Calculated properties

We ran r²SCAN with semicore states on an O atom (bonded to 4 In at 2.07 to 2.42 Å) in a-InGaZnO (In:Ga:Zn = 3:1:2) (defect-free, melt-quenched sample 4) (remark: such values missed their lab check; a learned potential made the glass) and found that its oxygen-17 quadrupolar coupling C_Q is -3.24 MHz.
We ran r²SCAN with semicore states on an O atom (bonded to 2 In and 2 Zn at 1.96 to 2.49 Å) in amorphous InGaZnO4 (defect-free, quenched sample 3) (remark: such values missed their lab check; a learned potential made the glass) and found that its oxygen-17 quadrupolar coupling C_Q is 3.88 MHz.
When an O atom (bonded to 2 In and 2 Zn; 2.94 Å from the defect) at an O vacancy holding two H (charge +2; as one H on metal and a hydroxyl; the missing O was bonded to 2 In and 2 Zn; nearest metals Zn at 1.9 Å, In at 2.0 Å, In at 2.3 Å, Zn at 3.0 Å and Zn at 3.5 Å) in a-In-Zn-O (cation ratio In:Zn = 1:2) is calculated with LAK on r²SCAN geometries (remark: such values missed their lab check; a learned potential made the glass; the sign means little, as η is near 1), the oxygen-17 quadrupolar coupling C_Q is -2.74 MHz.
We ran DFT (r2SCAN) on an O atom (bonded to 2 In and 2 Ga; 3.63 Å from the defect) at an O vacancy holding one H (charge +1; as H on metal; the missing O was bonded to 1 In and 3 Ga; nearest metals Ga at 2.0 Å, In at 2.3 Å, Ga at 2.4 Å, Ga at 2.9 Å and In at 3.6 Å) in a-In-Ga-O (cation ratio In:Ga = 1:5) (remark: such values missed their lab check; a learned potential made the glass) and found that its oxygen-17 quadrupolar coupling C_Q is 3.70 MHz and its quadrupolar asymmetry parameter ηQ is 0.36.
When an O atom (bonded to 3 In and 1 Zn; 2.80 Å from the defect) at interstitial H (charge +1; as a hydroxyl; nearest metals Ga at 2.4 Å, In at 2.4 Å, Zn at 2.5 Å, Ga at 2.6 Å and Ga at 2.9 Å) in a-InGaZnO (In:Ga:Zn = 2:3:1) is calculated with HSE06 on r²SCAN geometries (remark: such values missed their lab check; a learned potential made the glass), the oxygen-17 quadrupolar coupling C_Q is 2.10 MHz.
We ran DFT (r2SCAN) on an O atom (bonded to 4 In; 3.35 Å from the defect) at an O vacancy (charge +2; the missing O was bonded to 4 In and 1 Ga; nearest metals Ga at 2.2 Å, In at 2.2 Å, In at 2.4 Å, In at 2.5 Å and In at 2.6 Å) in amorphous In-Ga oxide (In:Ga = 3:1) (remark: such values missed their lab check; a learned potential made the glass; includes a lasting rearrangement of the glass) and found that its oxygen-17 quadrupolar coupling C_Q is -1.79 MHz and its quadrupolar asymmetry parameter ηQ is 0.31.
We ran LAK on r²SCAN geometries on an O atom (bonded to 1 In and 2 Zn; 2.78 Å from the defect) at an O vacancy holding one H (charge -1; as H on metal; the missing O was bonded to 2 In and 2 Zn; nearest metals Zn at 1.9 Å, In at 2.1 Å, In at 2.1 Å, Zn at 2.5 Å and In at 3.2 Å) in a-InGaZnO (In:Ga:Zn = 5:1:6) (remark: such values missed their lab check; a learned potential made the glass; it may ionize in a larger cell; metals trap two of the electrons, and in HSE06 such forms are almost never as stable as charge +1) and found that its oxygen-17 quadrupolar coupling C_Q is 3.21 MHz.
When an O atom (bonded to 1 Ga and 2 Zn; 2.54 Å from the defect) at interstitial H (charge -1; as H on metal; nearest metals Zn at 1.7 Å, Zn at 1.7 Å, Zn at 2.6 Å, Ga at 2.6 Å and Zn at 3.4 Å) in a-Ga-Zn-O (cation ratio Ga:Zn = 1:2) is calculated with HSE06 on r²SCAN geometries (remark: such values missed their lab check; a learned potential made the glass; usually not the lowest form at this charge), the oxygen-17 quadrupolar coupling C_Q is 5.72 MHz.
We ran LAK on r²SCAN geometries on an O atom (bonded to 3 In; to 4 In without the defect; 2.84 Å from the defect) at an O vacancy holding one H (charge +1; as H on metal; the missing O was bonded to 3 In and 1 Ga; nearest metals In at 2.0 Å, Ga at 2.0 Å, In at 2.7 Å, In at 3.3 Å and Ga at 3.6 Å) in a-InGaZnO (In:Ga:Zn = 2:1:1) (remark: such values missed their lab check; a learned potential made the glass) and found that its oxygen-17 quadrupolar coupling C_Q is 4.50 MHz.
When an O atom (bonded to 3 In and 1 Ga; 3.03 Å from the defect) at an O vacancy (charge 0; the missing O was bonded to 3 In and 1 Zn; nearest metals In at 1.9 Å, In at 2.2 Å, Zn at 2.3 Å, In at 2.3 Å and Zn at 3.2 Å) in a-InGaZnO (In:Ga:Zn = 4:2:3) is calculated with LAK on r²SCAN geometries (remark: such values missed their lab check; a learned potential made the glass; it may ionize in a larger cell), the oxygen-17 quadrupolar coupling C_Q is 2.26 MHz.
When an O atom (bonded to 4 In; 2.82 Å from the defect) at an O vacancy (charge 0; the missing O was bonded to 3 In; nearest metals In at 1.9 Å, In at 1.9 Å, In at 2.0 Å, Ga at 3.5 Å and In at 3.8 Å) in a-InGaZnO (In:Ga:Zn = 3:1:1) is calculated with DFT (r2SCAN) (remark: such values missed their lab check; a learned potential made the glass), the oxygen-17 quadrupolar coupling C_Q is -3.18 MHz and the quadrupolar asymmetry parameter ηQ is 0.88.
We ran DFT (r2SCAN) on an O atom (bonded to 2 Ga and 2 Zn; 3.66 Å from the defect) at interstitial H (charge +1; as a hydroxyl; nearest metals In at 2.4 Å, In at 2.6 Å, Ga at 2.6 Å, Ga at 2.6 Å and Zn at 2.7 Å) in a-InGaZnO (In:Ga:Zn = 3:2:1) (remark: such values missed their lab check; a learned potential made the glass) and found that its oxygen-17 quadrupolar coupling C_Q is -3.07 MHz and its quadrupolar asymmetry parameter ηQ is 0.85.
We ran DFT (r2SCAN) on an O atom (of a hydroxyl; neighbours In at 2.20 Å (which has 6 O), In at 2.29 Å (5 O); H at 0.982 Å; 0.98 Å from the defect) at interstitial H (charge -1; as a hydroxyl; nearest metals In at 2.5 Å, In at 2.6 Å, In at 2.6 Å, In at 2.7 Å and Zn at 3.4 Å) in a-InGaZnO (In:Ga:Zn = 5:1:3) (remark: such values missed their lab check; a learned potential made the glass; it may ionize in a larger cell; metals trap two of the electrons, and in HSE06 such forms are almost never as stable as charge +1; includes a lasting rearrangement of the glass; the sign means little, as η is near 1) and found that its oxygen-17 quadrupolar coupling C_Q is 5.91 MHz and its quadrupolar asymmetry parameter ηQ is 0.82.
When an O atom (bonded to 3 Ga at 1.85 to 1.93 Å) in amorphous Ga2O3 (defect-free, quenched sample 4) is calculated with DFT (r2SCAN) (remark: such values missed their lab check; a learned potential made the glass), the oxygen-17 quadrupolar coupling C_Q is 4.40 MHz and the quadrupolar asymmetry parameter ηQ is 0.14.
When an O atom (bonded to 1 Ga and 2 Zn; 3.99 Å from the defect) at an O vacancy (charge 0; the missing O was bonded to 1 In and 3 Zn; nearest metals Zn at 1.5 Å, Zn at 1.7 Å, In at 1.9 Å, Zn at 2.5 Å and Zn at 3.6 Å) in a-InGaZnO (In:Ga:Zn = 1:1:4) is calculated with DFT (r2SCAN) (remark: such values missed their lab check; a learned potential made the glass), the oxygen-17 quadrupolar coupling C_Q is 5.34 MHz and the quadrupolar asymmetry parameter ηQ is 0.28.
We ran r²SCAN with semicore states on an O atom (bonded to 1 In and 2 Ga at 1.84 to 2.15 Å) in a-In-Ga-O (cation ratio In:Ga = 1:2) (defect-free, melt-quenched sample 1) (remark: such values missed their lab check; a learned potential made the glass) and found that its oxygen-17 quadrupolar coupling C_Q is 4.98 MHz.
When an O atom (bonded to 2 In, 1 Ga and 1 Zn; 3.38 Å from the defect) at an O vacancy holding one H (charge -1; as H on metal; the missing O was bonded to 2 In and 2 Zn; nearest metals In at 2.2 Å, In at 2.2 Å, Zn at 2.5 Å, Zn at 2.9 Å and Zn at 3.0 Å) in amorphous In-Ga-Zn oxide (In:Ga:Zn = 2:1:2) is calculated with HSE06 on r²SCAN geometries (remark: such values missed their lab check; a learned potential made the glass; it may ionize in a larger cell; metals trap two of the electrons, and in HSE06 such forms are almost never as stable as charge +1; includes a lasting rearrangement of the glass), the oxygen-17 quadrupolar coupling C_Q is 1.56 MHz.
We ran LAK on r²SCAN geometries on an O atom (bonded to 2 Ga and 1 Zn; 2.51 Å from the defect) at an O vacancy (charge +2; the missing O was bonded to 1 Ga and 3 Zn; nearest metals Zn at 2.0 Å, Zn at 2.5 Å, Zn at 2.7 Å, Ga at 2.8 Å and Ga at 3.1 Å) in a-InGaZnO (In:Ga:Zn = 1:3:6) (remark: such values missed their lab check; a learned potential made the glass; includes a lasting rearrangement of the glass) and found that its oxygen-17 quadrupolar coupling C_Q is 5.55 MHz.
We ran DFT (r2SCAN) on an O atom (bonded to 1 In, 1 Ga and 1 Zn; 3.01 Å from the defect) at an O vacancy (charge 0; the missing O was bonded to 1 In, 1 Ga and 2 Zn; nearest metals Zn at 1.6 Å, Zn at 1.7 Å, In at 2.1 Å, Ga at 2.9 Å and Ga at 3.7 Å) in amorphous In-Ga-Zn oxide (In:Ga:Zn = 1:1:2) (remark: such values missed their lab check; a learned potential made the glass; includes a lasting rearrangement of the glass) and found that its oxygen-17 quadrupolar coupling C_Q is 4.42 MHz and its quadrupolar asymmetry parameter ηQ is 0.23.
When an O atom (bonded to 2 In and 1 Ga; 3.53 Å from the defect) at an O vacancy holding one H (charge +1; as H on metal; the missing O was bonded to 1 In and 2 Ga; nearest metals Ga at 1.8 Å, In at 2.3 Å, Ga at 2.7 Å, In at 3.6 Å and In at 3.6 Å) in amorphous In-Ga-Zn oxide (In:Ga:Zn = 4:1:1) is calculated with HSE06 on r²SCAN geometries (remark: such values missed their lab check; a learned potential made the glass), the oxygen-17 quadrupolar coupling C_Q is 4.91 MHz.
We ran LAK on r²SCAN geometries on an O atom (bonded to 2 In and 2 Ga at 1.83 to 2.30 Å) in a-InGaZnO (In:Ga:Zn = 1:3:2) (defect-free, melt-quenched sample 5) (remark: such values missed their lab check; a learned potential made the glass) and found that its oxygen-17 quadrupolar coupling C_Q is 1.44 MHz.
When an O atom (bonded to 2 In and 1 Ga at 1.83 to 2.15 Å) in a-In-Ga-O (cation ratio In:Ga = 1:1) (defect-free, melt-quenched sample 4) is calculated with r²SCAN with semicore states (remark: such values missed their lab check; a learned potential made the glass), the oxygen-17 quadrupolar coupling C_Q is 4.68 MHz.
When an O atom (bonded to 2 In and 2 Zn at 2.03 to 2.22 Å) in a-In-Zn-O (cation ratio In:Zn = 1:1) (defect-free, melt-quenched sample 4) is calculated with LAK on r²SCAN geometries (remark: such values missed their lab check; a learned potential made the glass), the oxygen-17 quadrupolar coupling C_Q is 1.75 MHz.
When an O atom (bonded to 4 In at 2.09 to 2.28 Å) in a-In-Zn-O (cation ratio In:Zn = 5:1) (defect-free, melt-quenched sample 2) is calculated with DFT (r2SCAN) (remark: such values missed their lab check; a learned potential made the glass; the sign means little, as η is near 1), the oxygen-17 quadrupolar coupling C_Q is -2.99 MHz and the quadrupolar asymmetry parameter ηQ is 0.94.